DFT results

G₀W₀@r2SCAN (with r2SCAN's spin-orbit coupling added) run on Bi2O3 (space group Pmn21) finished: theoretical least direct gap by G0W0 with spin-orbit coupling = 3.89 eV, theoretical excess of the least direct gap over the band gap by G0W0 with spin-orbit coupling = 0.03 eV
DFT (r2SCAN) run on (01-15)-oriented BaF4HLaMnSiSr surface (space group R3m) (remark: may be polar) finished: surface energy = 0.6 J/m²
r2SCAN+rVV10 run on BiCu3SnS4 (space group P3) finished: net moment = 0.0 μB per atom
r2SCAN+rVV10 run on Ag2BiGeO5 (space group P-1) finished: volume = 15 Å³ per atom
r2SCAN+rVV10 run on HgO3Re (space group P-1) finished: largest atomic moment = 0.12 μB, magnetisation = 0.02 T, size of the spin polarisation at Fermi level = 19 %, lead of parallel spins over the best other order = 13 meV per magnetic atom
DFT (r2SCAN) run on N4TbTiV (space group P4/nmm) finished: volume = 11 Å³ per atom
DFT (r2SCAN) run on InN2Ta2 (space group Amm2) finished: density = 12.28 g/cm³, energy above competing phases = 565 meV/atom, cohesive energy = 6.10 eV/atom, states at Fermi level = 0.42 per eV per atom
DFT (r2SCAN) run on CaIn2O2 (space group P-3m1) finished: theoretical band gap = 0.0 eV
DFT (r2SCAN) run on CuFeMnRuTi2 (space group P4mm) finished: volume = 14 Å³ per atom
r2SCAN+rVV10 run on (215)-oriented Cr3Mn2 surface (space group I4/mmm) finished: work function = 4.0 eV
DFT (r2SCAN) run on Ag2RhF6 (space group P42/mnm) finished: density = 5.37 g/cm³, energy above competing phases = -12 meV/atom, cohesive energy = 3.37 eV/atom
DFT (r2SCAN) run on ordered Mg0.75Zn0.25O (space group Pm-3m) finished: net moment = 0.0 μB per atom
DFT (r2SCAN) run on Ca3Se5Si (space group R3m) finished: volume = 29 Å³ per atom
r2SCAN+DMFT at 600 K with a fixed double counting, paramagnetic run on CrCsN2 (space group Fd-3m), double counting: fixed, bands: r2scan, kelvin: 600 finished: paramagnet's gap by DMFT = 0.0 eV, mass enhancement by DMFT = 1.21, electronic heat capacity coefficient γ by DMFT, per formula unit = 4.6 mJ/(mol K²), paramagnet's largest lasting local moment along one axis by DMFT = 0.20 μB, largest instantaneous local moment along one axis by DMFT = 1.78 μB
hybrid DFT (HSE06) run on K2NbO6Os (space group Fm-3m) finished: largest atomic moment = 1.30 μB, magnetisation = 0.00 T, lead of parallel spins over the best other order = -169 meV per magnetic atom
DFT (r2SCAN) run on Ba2MnAlN3 (space group P21) finished: net moment = 0.0 μB per atom